DFT results

isolated neutral Ga–Cd atom pair, lowest electronic state found, head-on collision, vs. center-of-mass energy / scalar-relativistic LDA (remark: not checked against measurements) / closest-approach distance at 1000 eV: 0.629 Å / closest-approach distance at 3000 eV: 0.4546 Å
CCHCHCHC adsorbate on Ni(111) / rev-vdW-DF2 / d<sub>min</sub>(C–Ni), adsorbate C to surface Ni: 1.86 Å / d(C–C) in the adsorbate: 1.40 Å / C–H bond length in the adsorbate: 1.09 Å
vacancy-compensated P21/c ZrO<sub>2</sub> with 12.5 cation% Y and 3.12% of the O sites empty (dopants filling adjacent cation layers in sequence, layer normal along c of the polar phase), Zr<sub>28</sub>Y<sub>4</sub>O<sub>62</sub> cell at its equilibrium lattice parameters / r2SCAN+rVV10 / ECN(Y): 6.4 / d<sub>mean</sub>(Y), bond length: 2.251 Å / ECN(Zr): 6.5 / d<sub>mean</sub>(Zr), bond length: 2.138 Å / ECN(O): 3.4 / d<sub>mean</sub>(O), bond length: 2.148 Å
Mo(CO)₂ on Mo/N-terminated β-Mo₂N(001) / RPBE//rev-vdW-DF2 (remark: the same calculation in rev-vdW-DF2 missed its lab check; the surface itself rearranges) / formation energy w.r.t. Mo(s) + CH<sub>4</sub>(g) + H<sub>2</sub>O(g) + H<sub>2</sub>(g): 3.78 eV